Simulation summary

Task: estimate the transition-state theory on PBEsol result for a lone Au adatom on stepped Pd(111) at the B step (triangular microfacet) (remark: the same calculation in r2SCAN+rVV10 missed its lab check on barriers; the program warned about an electronic state; the prefactor is assumed, and may be tenfold off).
Answer: interlayer mass-transport rate per path, exchange mechanism, downward, at 25 °C 62000 s⁻¹, interlayer mass-transport rate per path, exchange mechanism, downward, at 100 °C 1.8e+06 s⁻¹, interlayer mass-transport rate per path, exchange mechanism, downward, at 250 °C 8.5e+07 s⁻¹ and interlayer mass-transport rate per path, exchange mechanism, downward, at 400 °C 7.2e+08 s⁻¹

Q: What does transition-state theory on r2SCAN+rVV10 with PBEsol's prefactor give for a single In adatom at a type-A step edge (square microfacet) of Hf(0001) (remark: this method missed its lab check on barriers; the slab's magnetism may be an artefact; the prefactor is assumed, and may be tenfold off)?
A: The interlayer mass-transport rate per path, exchange mechanism, downward, at 25 °C is 330 s⁻¹, the interlayer mass-transport rate per path, exchange mechanism, downward, at 100 °C is 31000 s⁻¹, the interlayer mass-transport rate per path, exchange mechanism, downward, at 250 °C is 5.4e+06 s⁻¹ and the interlayer mass-transport rate per path, exchange mechanism, downward, at 400 °C is 9.5e+07 s⁻¹.

Task: estimate the transition-state theory on r2SCAN+rVV10 result for a single tungsten adatom at a close-packed step of Pt(100) (remark: this method missed its lab check on barriers; the adatom is metastable, as it's lower once it enters or rearranges the surface; the program warned about an electronic state; the prefactor is assumed, and may be tenfold off).
Answer: interlayer mass-transport rate per path, exchange mechanism, downward, at 25 °C 5.5e+09 s⁻¹, interlayer mass-transport rate per path, exchange mechanism, downward, at 100 °C 2e+10 s⁻¹ and interlayer mass-transport rate per path, exchange mechanism, downward, at 250 °C 8.7e+10 s⁻¹

Q: What does transition-state theory on r2SCAN+rVV10 give for a single W adatom at a B step (with a triangular microfacet) of Mg(0001) (remark: this method missed its lab check on barriers; the search for paths was incomplete; the adatom is metastable, as it's lower once it enters or rearranges the surface; a saddle lies slightly off the traced path; functionals disagree on its spin; the prefactor is assumed, and may be tenfold off; only a scale, as the barrier is under 3 kT)?
A: The interlayer mass-transport rate per path, exchange mechanism, downward, at 25 °C is 8.9e+11 s⁻¹, the interlayer mass-transport rate per path, exchange mechanism, downward, at 100 °C is 9.4e+11 s⁻¹, the interlayer mass-transport rate per path, exchange mechanism, downward, at 250 °C is 1e+12 s⁻¹ and the interlayer mass-transport rate per path, exchange mechanism, downward, at 400 °C is 1e+12 s⁻¹.